crystal & system & theory & narrowest H–Mo–O angle [°] & widest H–Mo–O angle [°] & nitrogen–molybdenum–nitrogen angle [°] & narrowest N–Mo–O angle [°] & widest N–Mo–O angle [°] & oxygen–molybdenum–oxygen angle [°] \\
\hline
gaseous MoO2H(iPr-amd) & name: (N,N'-diisopropylacetamidinato)hydridodioxomolybdenum & ωB97X-D3(BJ) & 98 & 99 & 61 & 103 & 124 & 113 \\